Computed values

PBE gives wurtzite cadmium(II) sulfide an elastic Debye temperature of 219.7 K. Experimentally, it has a Debye temperature of 219 K (wurtzite, 0 K). PBE predicts that AlNbRu2 (P4/mmm) has an elastic Debye temperature of 468.1 K. PBE predicts that Al2GaInN4 (P-4m2, tetragonal) has an elastic Debye temperature of 615.3 K. PBE gives MoZrSi2 (R-3m, rhombohedral) an elastic Debye temperature of 352.9 K. PBE predicts that zinc silicon nitride (R3m, rhombohedral) has an elastic Debye temperature of 657.8 K. PBE gives scandium orthotantalate (C2/c, monoclinic) an elastic Debye temperature of 422.6 K. PBE predicts that AlB2P2As (P3m1) has an elastic Debye temperature of 668.1 K. PET-OMAD-S (machine-learned potential) predicts that RuCu (R-3m) has an elastic Debye temperature of 393.0 K. PBEsol+U gives Zn2SeTe (P3m1, trigonal) an elastic Debye temperature of 242.6 K. PBEsol gives TiSi3C4 (P-4m2, tetragonal) an elastic Debye temperature of 788.8 K. LDA predicts that Bi2Hg (P6/mmm, hexagonal) has an elastic Debye temperature of 119.1 K. PBEsol predicts that WRu (P-6m2) has an elastic Debye temperature of 389.7 K. PBEsol predicts that Cd6S5Se (P3m1, trigonal) has an elastic Debye temperature of 210.0 K. PET-OMAD-S (machine-learned potential) gives Al6P5As (Cm, monoclinic) an elastic Debye temperature of 481.4 K. PBE predicts that LiTlF4 (R-3m) has an elastic Debye temperature of 230.1 K. PBE gives TaNbC2 (P4/mmm, tetragonal) an elastic Debye temperature of 673.8 K. rev-vdW-DF2 gives NbZrCN (P4/mmm, tetragonal) an elastic Debye temperature of 712.9 K. PBEsol predicts that FePd3 (Pm-3m, cubic) (lattice fixed to that of Ni3Fe) has an elastic Debye temperature of 557.4 K. PBEsol gives B2Te5 (I4/m, tetragonal) an elastic Debye temperature of 225.1 K. PBE predicts that hexagonal cadmium(II) selenide has an elastic Debye temperature of 179.1 K. In the lab, it shows a Debye temperature of 181.7 K (at 0 K). PBEsol predicts that Al2Ga2AsSb3 (P-4m2, tetragonal) has an elastic Debye temperature of 281.4 K and a hole mass (harmonic mean over directions) of 0.104 m_e. PBEsol predicts that beta-YDS (C2/m, monoclinic) has an elastic Debye temperature of 544.6 K. PBE gives δ-WN (P-6m2) an elastic Debye temperature of 490.8 K. GFN1-xTB (tight binding) gives TaSi3C2Ge2 (Cm, monoclinic) (remark: doubtful: it relaxed to a cell whose proportions differ from the given one's by over 8%) an elastic Debye temperature of 384.0 K. PBEsol gives HgZnS2 (P3m1) an elastic Debye temperature of 225.4 K. PBE predicts that GeSi3O8 (P2/m, monoclinic) has an elastic Debye temperature of 992.9 K. PBEsol gives Zn6SeS2Te3 (P31m) an elastic Debye temperature of 257.5 K. PET-MAD-S 1.6 (machine-learned potential) predicts that gallium monoarsenide (P63/mmc, hexagonal) has an elastic Debye temperature of 189.2 K. In the lab, GaAs (cubic, F-43m) shows a Debye temperature of 344 K. r2SCAN predicts that La2Si3N4O3 (P-421m, tetragonal) has an elastic Debye temperature of 597.3 K. PBEsol gives MgSrS2 (R-3m, rhombohedral) an elastic Debye temperature of 389.3 K. PET-OMAD-S+D3(BJ) (machine-learned potential) predicts that GeSi7C8 (Pm) has an elastic Debye temperature of 1038 K. RPBE gives Zn2STe (R3m, rhombohedral) an elastic Debye temperature of 249.4 K.